First-principles data

- HfAl in Cmcm: RPBE + defect scattering theory (remark: not checked against measurements) off-stoichiometry residual resistivity coefficient per at.% Hf excess, for Hf atoms occupying Al sites at low defect concentration 32.9 μΩ cm, off-stoichiometry residual resistivity coefficient per at.% Al excess, for Al atoms occupying Hf sites at low defect concentration 30.7 μΩ cm